Calculated properties

Crystal & System & Functional & Remark & Fermi-level-referenced band shift from the defect at cation plane 7 [eV] & Fermi-level-referenced band shift from the defect at cation plane 8 [eV] \\
\hline
parallel-plate capacitor of wurtzite-type Al₀.₆₇Sc₀.₃₃N(0001) with both Al(111) plates grounded & 8 cation planes thick, ordered alloy with zigzag chains of the rarer cation, fcc Al strained to fit the film, abrupt single-domain model, polarized from bottom to top, with one N moved from the film's outermost layer into the electrode at the top interface, one per 55 Å², neutral cell, planes counted from the interface that the polarization points away from & r2SCAN+rVV10 & not checked against measurements; an electrode reconstructed & -0.20 & -0.12 \\
wurtzite AlN(0001) capacitor with shorted RuAl(110) electrodes & 8 cation planes thick, CsCl-type RuAl strained to fit the film, abrupt single-domain model, polarized from bottom to top, with one N moved from the film's outermost layer into the electrode at the bottom interface, one per 83 Å², neutral cell, planes counted from the interface that the polarization points away from & r2SCAN+rVV10 & not checked against measurements; the electrode is strained by up to 6.2% & -0.01 & -0.01 \\
a shorted capacitor of polar (Pca21) Hf0.5Zr0.5O2 (001) between V-ended VN(111) electrodes & 8 cation planes thick, ordered alloy, rock-salt VN strained to fit the film, abrupt single-domain model, polarization counted from cubic fluorite, polarized from bottom to top, with one O moved from the film's outermost layer into the electrode at the bottom interface, one per 79 Å², neutral cell, planes counted from the interface that the polarization points away from & r2SCAN+rVV10 & not checked against measurements; an electrode reconstructed; the defect may be spread over several sites & 0.02 & -0.02 \\